formula  space group  functional  G [GPa]  Young's modulus E [GPa]  experiment
Ti6AlSi  P-6m2  r2SCAN  43  117  -
La3Mg3Ru2  C2/m  r²SCAN+rVV10  22  57  -
Zn7Au(O2)8  P-1  r2SCAN  57  152  -
CsCl-type nickel monosilicide  -  r2SCAN  28  79  NiSi (Pnma): Young's modulus 132 GPa (average for polycrystalline thin film)
LiAuAl  P-6m2  r2SCAN  22  59  -
NdPt5  P6/mmm  r2SCAN  81  213  -
TiNb3S6  P6322  r2SCAN  71  170  -
NiCo3Sb3S5  R3  r2SCAN  56  142  -